With ωB97X-D3(BJ), we obtain for gaseous WO2(OiPr)2⁺ (doublet, cation of: diisopropoxodioxotungsten) a Hirshfeld atomic charge of W of 1.01 e, a minimum Hirshfeld atomic charge among terminal O atoms on the central W of -0.22 e, a most positive Hirshfeld partial charge on a single terminal O at the W centre of -0.09 e, a Hirshfeld charge on each isopropoxo ligand of 0.15 e, an integrated spin density on the W atom (Hirshfeld partitioning) of -0.04 and a minimum Hirshfeld spin population on a terminal O atom bonded to the central W of 0.16.

With PBE0-D3(BJ), we obtain for the gas-phase reaction GeH2(thf) → GeH2 + THF (thf: tetrahydrofuran) (remark: not checked against measurements) a BDE at 298 K of 75.7 kJ/mol and an entropy of reaction at 298 K and 1 bar of 134 J/(mol K).